DFT results

r²SCAN gives an O atom (bonded to 2 Ga and 1 Zn; 2.94 Å from the defect) at interstitial H (charge -1; as H on metal; nearest metals Ga at 1.6 Å, Zn at 2.1 Å, Ga at 2.9 Å, Zn at 3.0 Å and Zn at 3.3 Å) in amorphous Ga-Zn-O with Ga:Zn = 1:1 (remark: not checked against measurements; a learned potential made the glass; usually not the lowest form at this charge; without the cell's charged background, about 0.2 eV higher per unit of positive charge; with the core hole its sign may differ) an initial-state O 1s binding-energy shift (relative to its element's mean in the defect-free film) of 0.17 eV and an initial-state O 1s binding-energy shift (relative to the same atom without the defect) of -0.06 eV.
r²SCAN predicts that an O atom (bonded to 2 In and 1 Zn; 3.62 Å from the defect) at an O vacancy holding one H (charge -1; as H on metal; the missing O was bonded to 3 In; nearest metals In at 2.1 Å, In at 2.2 Å, In at 2.3 Å, Zn at 3.1 Å and Zn at 3.2 Å) in amorphous In-Zn oxide (In:Zn = 1:1) (remark: not checked against measurements; a learned potential made the glass; it may ionize in a larger cell; metals trap two of the electrons, and in HSE06 such forms are almost never as stable as charge +1; without the cell's charged background, about 0.2 eV higher per unit of positive charge; with the core hole its sign may differ) has an initial-state O 1s binding-energy shift (relative to its element's mean in the defect-free film) of -0.29 eV and an initial-state O 1s binding-energy shift (relative to the same atom without the defect) of -0.36 eV.
r²SCAN predicts that an O atom (bonded to 2 In and 2 Zn; 3.01 Å from the defect) at an O vacancy holding one H (charge -1; as H on metal; the missing O was bonded to 2 In and 2 Zn; nearest metals Zn at 1.8 Å, In at 2.3 Å, In at 2.4 Å, Zn at 2.7 Å and Zn at 3.6 Å) in amorphous In-Zn-O with In:Zn = 1:5 (remark: not checked against measurements; a learned potential made the glass; it may ionize in a larger cell; metals trap two of the electrons, and in HSE06 such forms are almost never as stable as charge +1; without the cell's charged background, about 0.2 eV higher per unit of positive charge; with the core hole its sign may differ) has an initial-state O 1s binding-energy shift (relative to its element's mean in the defect-free film) of -0.14 eV and an initial-state O 1s binding-energy shift (relative to the same atom without the defect) of 0.04 eV.
r²SCAN gives an O atom (bonded to 3 In; 3.10 Å from the defect) at an O vacancy holding one H (charge -1; as H on metal; the missing O was bonded to 2 In and 1 Ga; nearest metals Ga at 1.9 Å, In at 2.2 Å, In at 2.3 Å, In at 3.0 Å and In at 3.6 Å) in amorphous In-Ga-O with In:Ga = 2:1 (remark: not checked against measurements; a learned potential made the glass; it may ionize in a larger cell; metals trap two of the electrons, and in HSE06 such forms are almost never as stable as charge +1; includes a lasting rearrangement of the glass; without the cell's charged background, about 0.2 eV higher per unit of positive charge; with the core hole its sign may differ) an initial-state O 1s binding-energy shift (relative to its element's mean in the defect-free film) of -0.16 eV and an initial-state O 1s binding-energy shift (relative to the same atom without the defect) of 0.12 eV.
r²SCAN predicts that an O atom (bonded to 1 Ga and 2 Zn; 3.39 Å from the defect) at interstitial H (charge -1; as a hydroxyl; nearest metals Zn at 2.4 Å, Ga at 2.4 Å, Ga at 2.6 Å, Ga at 2.8 Å and Zn at 3.1 Å) in amorphous indium gallium zinc oxide with an atomic ratio of In:Ga:Zn = 1:3:6 (remark: not checked against measurements; a learned potential made the glass; metals trap two of the electrons, and in HSE06 such forms are almost never as stable as charge +1; without the cell's charged background, about 0.2 eV higher per unit of positive charge; with the core hole its sign may differ) has an initial-state O 1s binding-energy shift (relative to its element's mean in the defect-free film) of -0.29 eV and an initial-state O 1s binding-energy shift (relative to the same atom without the defect) of 0.09 eV.
r²SCAN predicts that an O atom (bonded to 3 Ga; 2.74 Å from the defect) at an O vacancy holding one H (charge -1; as H on metal; the missing O was bonded to 3 Ga; nearest metals Ga at 2.0 Å, Ga at 2.0 Å, Ga at 2.6 Å, Ga at 2.7 Å and Ga at 3.0 Å) in amorphous-phase Ga2O3 (remark: not checked against measurements; a learned potential made the glass; metals trap two of the electrons; without the cell's charged background, about 0.2 eV higher per unit of positive charge; with the core hole its sign may differ) has an initial-state O 1s binding-energy shift (relative to its element's mean in the defect-free film) of 0.36 eV and an initial-state O 1s binding-energy shift (relative to the same atom without the defect) of -0.23 eV.
r²SCAN gives an O atom (bonded to 2 In, 1 Ga and 1 Zn; 2.99 Å from the defect) at an O vacancy holding one H (charge -1; as H on metal; the missing O was bonded to 1 In, 1 Ga and 2 Zn; nearest metals In at 2.0 Å, Zn at 2.0 Å, Zn at 2.1 Å, Ga at 2.2 Å and Zn at 3.4 Å) in amorphous In-Ga-Zn oxide (In:Ga:Zn = 1:1:2) (remark: not checked against measurements; a learned potential made the glass; metals trap two of the electrons, and in HSE06 such forms are almost never as stable as charge +1; without the cell's charged background, about 0.2 eV higher per unit of positive charge; with the core hole its sign may differ) an initial-state O 1s binding-energy shift (relative to its element's mean in the defect-free film) of 0.02 eV and an initial-state O 1s binding-energy shift (relative to the same atom without the defect) of -0.42 eV.
r²SCAN predicts that an O atom (bonded to 1 In and 2 Ga; 3.31 Å from the defect) at an O vacancy (charge +2; the missing O was bonded to 1 In and 2 Ga; nearest metals In at 2.1 Å, Ga at 2.2 Å, Ga at 2.4 Å, Ga at 3.0 Å and Ga at 3.7 Å) in amorphous In-Ga-O with In:Ga = 1:2 (remark: not checked against measurements; a learned potential made the glass; includes a lasting rearrangement of the glass; without the cell's charged background, about 0.2 eV higher per unit of positive charge; with the core hole its sign may differ) has an initial-state O 1s binding-energy shift (relative to its element's mean in the defect-free film) of 0.53 eV and an initial-state O 1s binding-energy shift (relative to the same atom without the defect) of 0.13 eV.
r²SCAN predicts that an O atom (bonded to 4 In and 1 Zn; 3.24 Å from the defect) at an O vacancy holding one H (charge -1; as H on metal; the missing O was bonded to 4 In; nearest metals In at 1.9 Å, In at 1.9 Å, In at 2.2 Å, In at 2.7 Å and In at 3.9 Å) in amorphous indium gallium zinc oxide with an atomic ratio of In:Ga:Zn = 4:1:1 (remark: not checked against measurements; a learned potential made the glass; it may ionize in a larger cell; metals trap two of the electrons, and in HSE06 such forms are almost never as stable as charge +1; without the cell's charged background, about 0.2 eV higher per unit of positive charge; with the core hole its sign may differ) has an initial-state O 1s binding-energy shift (relative to its element's mean in the defect-free film) of -0.03 eV and an initial-state O 1s binding-energy shift (relative to the same atom without the defect) of -0.27 eV.
r²SCAN gives an O atom (bonded to 2 In and 1 Ga; 3.29 Å from the defect) at an O vacancy holding one H (charge -1; as H on metal; the missing O was bonded to 2 In and 2 Ga; nearest metals In at 1.6 Å, In at 2.1 Å, Ga at 2.2 Å, Ga at 2.3 Å and Zn at 3.4 Å) in amorphous In-Ga-Zn oxide (In:Ga:Zn = 2:3:1) (remark: not checked against measurements; a learned potential made the glass; metals trap two of the electrons, and in HSE06 such forms are almost never as stable as charge +1; without the cell's charged background, about 0.2 eV higher per unit of positive charge; with the core hole its sign may differ) an initial-state O 1s binding-energy shift (relative to its element's mean in the defect-free film) of 0.02 eV and an initial-state O 1s binding-energy shift (relative to the same atom without the defect) of -0.28 eV.
r²SCAN predicts that an O atom (of a hydroxyl; neighbours Zn at 1.94 Å (which has 4 O), In at 2.06 Å (6 O); H at 0.999 Å; 1.0 Å from the defect) at interstitial H (charge +1; as a hydroxyl; nearest metals Zn at 2.3 Å, Zn at 2.5 Å, In at 2.6 Å, In at 2.9 Å and Zn at 2.9 Å) in amorphous In-Zn-O with In:Zn = 1:3 (remark: not checked against measurements; a learned potential made the glass; includes a lasting rearrangement of the glass; without the cell's charged background, about 0.2 eV higher per unit of positive charge; with the core hole its sign may differ) has an initial-state O 1s binding-energy shift (relative to its element's mean in the defect-free film) of 0.08 eV and an initial-state O 1s binding-energy shift (relative to the same atom without the defect) of 0.42 eV.
r²SCAN gives an O atom (neighbours In at 2.07 Å (which has 5 O), In at 2.15 Å (6 O), In at 2.18 Å (6 O); 2.62 Å from the defect) at an O vacancy holding one H (charge -1; as H on metal; the missing O was bonded to 4 In; nearest metals In at 1.7 Å, In at 2.4 Å, In at 2.4 Å, In at 2.8 Å and Zn at 3.4 Å) in amorphous In-Zn-O with In:Zn = 5:1 (remark: not checked against measurements; a learned potential made the glass; metals trap two of the electrons, and in HSE06 such forms are almost never as stable as charge +1; without the cell's charged background, about 0.2 eV higher per unit of positive charge; with the core hole its sign may differ) an initial-state O 1s binding-energy shift (relative to its element's mean in the defect-free film) of -0.46 eV and an initial-state O 1s binding-energy shift (relative to the same atom without the defect) of -0.48 eV.